When ZrTiSe₂S₂ [P2/m] (2 + 2 superlattice) is calculated with r2SCAN+D3(BJ), the density is 4.486 g/cm³, the average nearest-neighbour interatomic distance is 2.501 angstrom, the a is 6.248 angstrom, the unit-cell parameter b is 3.609 angstrom, the lattice parameter c is 11.86 angstrom and the lattice angle β of the conventional cell is 90.10 °. We ran r2SCAN+rVV10 on SnPbO2 [Pm] (1 + 1 superlattice) and found that its density is 8.061 g/cm³, its average nearest-neighbour interatomic distance is 2.153 angstrom, its a is 3.661 angstrom, its unit-cell parameter b is 3.417 angstrom, its lattice parameter c is 5.896 angstrom and its lattice angle β of the conventional cell is 91.45 °. When Ti₂Pt [I4/mmm] is calculated with DFT (r2SCAN), the density is 10.15 g/cm³, the average nearest-neighbour interatomic distance is 2.726 angstrom, the a is 3.148 angstrom, the lattice parameter c is 9.607 angstrom and the avg. distance from Pt to its 8 NNs is 2.726 angstrom. We ran DFT (r2SCAN) on Nb₆AlSb [Pm-3] (1 + 1 superlattice) and found that its density is 8.178 g/cm³, its average nearest-neighbour interatomic distance is 2.643 angstrom, its a is 5.234 angstrom, its avg. distance from Al to its 12 NNs is 2.911 angstrom and its avg. distance from Sb to its 12 NNs is 2.941 angstrom.